substrate-free Hf0.5Zr0.5O2 film with a thickness of 7 cation layers, cut parallel to the (101) plane of the polar Pca21 crystal, [001] polar axis, Hf and Zr on alternating atomic planes, pristine surfaces; r²SCAN+rVV10 (remark: this method missed its lab check); interlayer relaxation between cation layers 1 and 2 relative to the bulk (numbered from the positive polar surface): -25.2 %; interlayer relaxation between cation layers 2 and 3 relative to the bulk (numbered from the positive polar surface): 12.4 %; interlayer relaxation between cation layers 3 and 4 relative to the bulk (numbered from the positive polar surface): -4.7 %; interlayer relaxation between cation layers 4 and 5 relative to the bulk (numbered from the positive polar surface): 3.2 %; interlayer relaxation between cation layers 5 and 6 relative to the bulk (numbered from the positive polar surface): 6.0 %; interlayer relaxation between cation layers 6 and 7 relative to the bulk (numbered from the positive polar surface): -11.8 %
free-standing (-111) slab of monoclinic (P21/c) HfO2 with 5 cation layers, NH3 uptake: 3 per 44 Å² per face; r²SCAN+rVV10 (remark: not checked against measurements); relative change in interlayer spacing from the bulk value for cation layers 1 and 2 (layer 1 at the surface, mean of the two faces): 0.2 %; relative change in interlayer spacing from the bulk value for cation layers 2 and 3 (layer 1 at the surface, mean of the two faces): 0.2 %
T-phase (P42/nmc) ZrO2 (101) film with 10 layers of metal ions and vacuum on both sides, clean slab, indexed to a 3.6 × 3.6 × 5.2 Å bulk cell; r²SCAN+rVV10 (remark: this method missed its lab check); relative change in interlayer spacing from the bulk value for cation layers 1 and 2 (layer 1 at the surface, mean of the two faces): -1.7 %; relative change in interlayer spacing from the bulk value for cation layers 2 and 3 (layer 1 at the surface, mean of the two faces): -0.2 %; relative change in interlayer spacing from the bulk value for cation layers 3 and 4 (layer 1 at the surface, mean of the two faces): 0.0 %; relative change in interlayer spacing from the bulk value for cation layers 4 and 5 (layer 1 at the surface, mean of the two faces): 0.1 %; relative change in interlayer spacing from the bulk value for cation layers 5 and 6 (layer 1 at the surface, mean of the two faces): 0.2 %
unsupported (110) slab of rutile GeO2 (space group P42/mnm) containing 4 cation layers, 2×1 in-plane cell, uptake of 1 NH3 per face per 36 Å²; r²SCAN+rVV10 (remark: not checked against measurements); relative change in interlayer spacing from the bulk value for cation layers 1 and 2 (layer 1 at the surface, mean of the two faces): 0.6 %; relative change in interlayer spacing from the bulk value for cation layers 2 and 3 (layer 1 at the surface, mean of the two faces): 0.5 %
freestanding (001)-oriented film of θ-phase Al2O3 (C2/m, 6 cation layers thick), indexed on a 11.8 × 2.9 × 5.6 Å cell, 2×1 cell, with 1 × (O replaced by 2 F) on each face per 34 Å² cell; r²SCAN+rVV10 (remark: not checked against measurements); relative change in interlayer spacing from the bulk value for cation layers 1 and 2 (layer 1 at the surface, mean of the two faces): 0.5 %; relative change in interlayer spacing from the bulk value for cation layers 2 and 3 (layer 1 at the surface, mean of the two faces): 0.1 %; relative change in interlayer spacing from the bulk value for cation layers 3 and 4 (layer 1 at the surface, mean of the two faces): 0.1 %
unsupported (100) slab of rutile TiO2 (space group P42/mnm) containing 6 cation layers, equilibrium in-plane lattice, per-area values based on the as-cut area, adsorbate-free; r²SCAN+rVV10 (remark: this method missed its lab check); relative change in interlayer spacing from the bulk value for cation layers 1 and 2 (layer 1 at the surface, mean of the two faces): -3.4 %; relative change in interlayer spacing from the bulk value for cation layers 2 and 3 (layer 1 at the surface, mean of the two faces): 1.1 %; relative change in interlayer spacing from the bulk value for cation layers 3 and 4 (layer 1 at the surface, mean of the two faces): -2.3 %